crystal & case & functional & remark & vertical level above valence band of Al0.25Ga0.75N (charge +4 to +3) [eV] & relaxation energy after the vertical transition (charge +4 to +3) [eV] & mass-weighted displacement ΔQ between the charge states (+4/+3) [amu^½ Å] \\
\hline
Al vacancy near the interface of SiO$_2$ on the polar faces of Al$_{0.25}$Ga$_{0.75}$N & 3.9 Å into the Al0.25Ga0.75N from interface 2, the N face, (000-1), of Al0.25Ga0.75N against SiO2, at a site bonded to 4 N & HSE06 & one site in one model; the defect moves or rebonds away from this site; not converged with the cell's size; this method missed its lab check & 0.78 & 0.76 & 1.7 \\